Computed values

Sn on La's site in hexagonal La2O3 [P-3m1] (net spin 0 μB at charge +1 and 1 μB at charge 0, in a metastable form at charge +1) was studied in HSE06 + one-dimensional multiphonon theory (remark: one charge is never the lowest (negative U); other routes probably dominate; such values missed their lab check badly, and real capture can be far faster), where its direct multiphonon capture cross-section at 300 K (electron capture at charge +1) equals 4.5e-18 cm², its direct multiphonon capture cross-section at 150 K (electron capture at charge +1) equals 1.6e-18 cm², its direct multiphonon capture cross-section at 450 K (electron capture at charge +1) equals 9.3e-18 cm², its direct multiphonon capture coefficient at 300 K (electron capture at charge +1) equals 5.1e-11 cm³/s and its activation energy of the capture cross-section near 300 K (electron capture at charge +1) equals 0.05 eV.